DFT results

Calculations on PdAu (R-3m, rhombohedral) with rev-vdW-DF2 yield a volume of 16.3 A^3/atom. With PBEsol+D3, we obtain for ordered Ga0.6Al0.4Sb (R3m, rhombohedral) a volume of 28.8 A^3/atom. Calculations on FeCo2Pt (Cm, monoclinic) (ε_[001] = -1.5%, uniaxial) with PBE yield a net magnetic moment μ of 1.61 μB per atom. Calculations on TaNb2N3 (P-6m2, hexagonal) (biaxial ε∥ = +0.75%, (0001) plane) with PBEsol yield a lattice constant a of 2.953 angstrom, a unit cell dimension c of 8.564 angstrom, a volumetric mass density of 10.49 g cm⁻³, a mean distance to the closest neighbouring atom of 2.221 angstrom, a d_min(Ta–first shell) of 2.220 angstrom and a distance from tantalum to the furthest atom in its first coordination sphere of 2.220 angstrom. With PBE, we obtain for ordered AlP0.5Sb0.5 (R3m, rhombohedral) an effective mass of electrons of 0.15 m_e. With PBEsol, we obtain for SrPbRu2O6 (Amm2, orthorhombic) a distance from ruthenium to the furthest atom in its first coordination sphere of 2.043 angstrom. With PET-OMat-S (machine-learned potential), we obtain for Co2PtNi (Cmmm, orthorhombic) (remark: without LO-TO splitting) a top zone-centre optical mode of 258 cm⁻¹. Calculations on TaTiN2 (P-6, hexagonal) (biaxial ε∥ = +1.5%, (0001) plane) with PBEsol yield a lattice strain perpendicular to the (0001) planes of -0.650 %. With CHGNet 0.3.0 (machine-learned potential), we obtain for AsVO4 (Cmcm, orthorhombic) a volume of 12.3 A^3/atom. Calculations on PbSrSn2O6 (P-6m2, hexagonal) (pressure: 3 GPa) with r2SCAN yield a relative volume variation of -3.422 %. With r2SCAN, we obtain for C2Si3O10 (C2, monoclinic) (remark: doubtful) a harmonic average of the effective mass of holes over crystal directions of 4.191 m_e. Calculations on ordered ZnS0.4Se0.4Te0.2 (R3m, rhombohedral) (biaxial ε∥ = -0.8%, (0001) plane) with PBEsol yield a lattice constant a of 3.937 angstrom, a unit cell dimension c of 49.01 angstrom, a volumetric mass density of 5.123 g cm⁻³, a mean distance to the closest neighbouring atom of 2.389 angstrom, a d_min(Se–first shell) of 2.414 angstrom and a distance from selenium to the furthest atom in its first coordination sphere of 2.441 angstrom. Calculations on GeBi3SbSe7 (P3m1, trigonal) with rev-vdW-DF2 yield a volume of 27.5 A^3/atom. Calculations on a sheet of TlI with PBE (remark: without LO-TO splitting) yield a top zone-centre optical mode of 82 cm⁻¹. Calculations on Ta2NbMoC4 (R3m, rhombohedral) with optB88-vdW yield a volume of 11.0 A^3/atom. With PET-OMat-S (machine-learned potential), we obtain for CaCdSn2 (P4/mmm, tetragonal) a lowest optical phonon frequency at Γ (imaginary shown as negative) of 47.67 cm⁻¹.